First-principles data

LuAgPb [P-62m], r2SCAN structure by DFT (PBEsol) => product ρλ of resistivity and mean free path (constant mean free path, along a) 114 ×10⁻¹⁶ Ω m², product ρλ of resistivity and mean free path (constant mean free path, along c) 44.8 ×10⁻¹⁶ Ω m², product ρλ of resistivity and mean free path (constant mean free path, from the conductivity's mean over directions) 75.3 ×10⁻¹⁶ Ω m²
bismuth-doped Hf0.5Zr0.5O2, antipolar orthorhombic phase (Pbca), 12.5% of cation sites doped, 3.12% of oxygen sites vacant as compensation, stress-free, one quasi-random Hf14Zr14Bi4O62 cell by DFT-LDA (remark: not checked against measurements) => energy relative to the polar Pca21 phase -4.9 meV per formula unit
amorphous In2O3, O atom (bonded to 3 In; 2.46 Å from the defect) at an O vacancy holding two H (charge +2; as one H on metal and a hydroxyl; the missing O was bonded to 4 In; nearest metals In at 2.1 Å, In at 2.5 Å, In at 2.8 Å, In at 2.9 Å and In at 3.5 Å) by HSE06 on r2SCAN geometries (remark: such values missed their lab check; a learned potential made the glass) => quadrupole coupling C_Q of ¹⁷O 5.10 MHz
amorphous InGaZnO4 cooled from the melt at 3 K/ps, Ga atom (bonded to 4 O at 1.79 to 1.98 Å), defect-free, quenched sample 4 by HSE06 on r2SCAN geometries (remark: such values missed their lab check; a learned potential made the glass) => quadrupole coupling C_Q of ⁷¹Ga 35.9 MHz
vacant O site in amorphous In–Ga oxide (In:Ga = 1:1), 180-atom sample no. 1 by HISS + transition-state theory with r2SCAN prefactors (remark: a learned potential made the glass; not checked against measurements; the highest saddle's energy is only estimated) => log10 of the defect's diffusivity in cm²/s (charge +2, at 100 °C) -25.8, log10 of the defect's diffusivity in cm²/s (charge +2, at 200 °C) -20.7, log10 of the defect's diffusivity in cm²/s (charge +2, at 300 °C) -17.4, log10 of the defect's diffusivity in cm²/s (charge +2, at 400 °C) -15.0
RhF adsorbed on Rh(111) with a precoverage of 9.9 AlF nm⁻², 1.01 nm² cell by RPBE//rev-vdW-DF2 (remark: the same calculation in rev-vdW-DF2 missed its lab check on clean surfaces; the layer rearranges into a higher form than its reference, and a lower one may exist; an adsorbed state may be short-lived) => formation energy (against Rh(s), HF(g) and H2(g)) 0.73 eV, change in adsorption energy from the clean surface (positive if weaker) -0.27 eV
C [Fd-3m], H–vacancy complex (H_i–V_C), charge 0, spin 3/2, about C3v symmetry, nucleus: C with 4 C at 1.53 to 1.55 Å, 2.39 Å from the atom with the most spin, mean of 9 alike by r2SCAN on HSE06 geometries (remark: a state with opposed spins is lower; not HSE06's ground state) => net spin on the atom (in its Voronoi cell) 0.044 electrons
the reaction CH3C(C)CH* → CH3C(C)C* + H* on Ir(111) by rev-vdW-DF2 (remark: this method missed its lab check) => activation barrier from the adsorbed reactant 0.85 eV
diamond cubic Si [Fd-3m], Mn on Si's site, charge -1, spin 2, about Cs symmetry, nucleus: Si with 4 Si at 2.33 to 2.36 Å, 3.89 Å from the atom with the most spin, mean of 2 alike by HSE06 hybrid DFT (remark: may be spin-contaminated; the isotropic part lacks core polarization) => principal ²⁹Si hyperfine value (smallest in size) -4.68 MHz, principal ²⁹Si hyperfine value (middle in size) -4.86 MHz, principal ²⁹Si hyperfine value (largest in size) -6.40 MHz
CaPb [P4/mmm] by PBEsol + Boltzmann transport with electron-phonon scattering (remark: the same calculation in r2SCAN missed its lab check on Hall coefficients for a constant mean free path; the lattice has imaginary phonons at 295 K in one or more functionals; so anisotropic that a polycrystal's value can lie far from the mean; the phonons aren't converged) => ordinary weak-field Hall coefficient at 295 K (negative if electron-like) (field along a) 0.430 ×10⁻¹⁰ m³/C, ordinary weak-field Hall coefficient at 295 K (negative if electron-like) (field along c) -0.528 ×10⁻¹⁰ m³/C, ordinary weak-field Hall coefficient at 295 K (negative if electron-like) (averaged over directions) 0.111 ×10⁻¹⁰ m³/C, phonon-limited Hall mobility at 295 K (from the means over directions) 0.69 cm²/(V s)
vapor-phase elimination of atomic O from SiOI to give SiI by CCSD(T)//ωB97X-D3(BJ) (remark: not checked against measurements) => bond dissociation energy at 0 K 5.60 eV
carbon adatom on nitrogen-precovered ruthenium (0001) (5.9 × 10¹⁴ N atoms/cm²), 1.02 nm² cell by r2SCAN+rVV10//rev-vdW-DF2 (remark: the same calculation in rev-vdW-DF2 missed its lab check on clean surfaces) => formation energy (against CH4(g) and H2(g)) 2.30 eV, change in adsorption energy from the clean surface (positive if weaker) 1.16 eV
wurtzite-type Al0.75Sc0.25N with boron substituted on 8.33% of the cation sites, (0001) film at +1% biaxial strain, one quasi-random Al32Sc12B4N48 cell, uniform polarization reversal through the layered hexagonal structure by r2SCAN+rVV10 (remark: this method missed its lab check; real films switch at far lower fields) => intrinsic coercive field from the path's steepest slope (forward) 17.5 MV/cm, intrinsic coercive field from the path's steepest slope (backward) 22.2 MV/cm
Al [Fm-3m], under a constant hydrostatic pressure of 4 GPa, in tension along [100], other stresses relaxed, stress and strain counted from the hydrostatic state by r2SCAN meta-GGA => strain enthalpy (at 15% tensile strain) 103.7 meV/atom, strain enthalpy (at 17.5% tensile strain) 135.4 meV/atom
stack of Al2O3 on Ga-terminated GaSb(001), interface 1, the upper cation-terminated (001) face of GaSb against Al2O3 by HISS (remark: one small model of the interface; the same calculation in HSE06 missed its lab check) => valence band offset (VBM of GaSb less that of amorphous Al2O3) 3.63 eV, conduction band offset (CBM of amorphous Al2O3 less that of GaSb) 2.00 eV
low quartz (SiO2), Mg interstitial (Mg_i) by DD-RSH-CAM (remark: a lower state may be missing; the host's gap may be too wide; this method missed its lab check) => transition level above valence band (+2/0) 7.66 eV, transition level below conduction band (+2/0) 3.26 eV
adatom of Mo on the Se face of free-standing Janus 2H-MoSSe monolayer by dielectric-dependent range-separated hybrid r2SCAN (remark: the same atoms are lower as another defect; such values missed their lab check) => transition level above valence band (+1/0) 1.20 eV, transition level below conduction band (+1/0) 1.39 eV, transition level relative to the vacuum level (+1/0) -5.14 eV, transition level above valence band (0/-1) 2.74 eV, transition level below conduction band (0/-1) -0.15 eV, transition level relative to the vacuum level (0/-1) -3.59 eV
Co single atom on a free-standing 1H-MoTe2 monolayer with a single O-for-Te substitution in the top Te layer by RPBE on r2SCAN+rVV10 geometries (remark: not checked against measurements) => barrier to pass through the sheet from where it lands (from above) 0.72 eV, barrier to pass through the sheet from where it lands (from below) 0.17 eV, barrier to pass through the sheet from its deepest site 0.96 eV
an isolated pair of neutral Se and W atoms, lowest electronic state found, relative to the separate atoms by scalar-relativistic CCSD(T) (remark: not checked against measurements; lacks spin-orbit coupling, which matters here) => interaction energy (1.6 Å apart) 9.066 eV, interaction energy (1.8 Å apart) -0.073 eV
the reaction Al(CH3CH(CH2)CH3)F2* → AlF2* + CH3CH(CH2)CH3* on Al-terminated γ-TiAl(110) by optB88-vdW//rev-vdW-DF2 (remark: the same calculation in rev-vdW-DF2 missed its lab check; the top lies below the separated reactants or products) => activation barrier from the adsorbed reactant 0.59 eV, energy of the transition state relative to the gas-phase reactant -1.51 eV
hydroxylated tetragonal SrTiO3(001), SrO-ended, with 3.3 OH that bridge two Sr and 3.3 lattice OH per nm², band of the skeletal bend at OH bonded to two Sr and Ti (mixed with the skeletal bend at OH bonded to two Sr; 3 modes per cell), 1.2 nm² cell by r2SCAN+rVV10 (remark: such values missed their lab check in r2SCAN+rVV10; the real surface's full reconstruction is left out; less sure, as it couples to atoms that were held) => harmonic wavenumber (intensity-weighted mean) 471 cm-1, harmonic wavenumber with D in place of H 456 cm-1
pseudomorphic Pd on bare cubic TaN(100) by DFT (PBEsol) (remark: the same calculation in r2SCAN+rVV10 missed its lab check on wetting; depends on the slab's thickness, as the crystal is unstable; a layer relaxed to another structure in this method; includes a change of the substrate itself; a form with a torn or sheared substrate is lower; a soft, vacancy-free slab, unlike the real crystal; the slab's layers can slide, which moves energies by 0.2 eV) => energy per atom to add monolayer 2 from the unstrained bulk metal -0.02 eV
the aqueous equilibrium C2H7O7P2⁻ ⇌ C2H6O7P2²⁻ + H⁺, ligand, in any protonation state: 1-hydroxyethane-1,1-diphosphonate by PBE0-D3(BJ)/SMD//B3LYP-D4 with 12 explicit outer waters (remark: the method's mean absolute error on like measurements is 1.6 log units) => pKa at 25 °C 0.8
second intermediate in Ge–O bond cleavage of Ge(OH)2F-OGe(OH)3 (GeO2 cluster model) by H3PO4 in water, 3 further explicit waters, etchant at 1 mol/L, associative path; at this point: adduct by ωB97M-V/SMD//B3LYP-D4 => Ge-O Wiberg bond order (bond to the leaving group) 0.36, intrinsic atomic orbital charge on the central Ge 1.80 e, intrinsic atomic orbital charge on the leaving O -0.80 e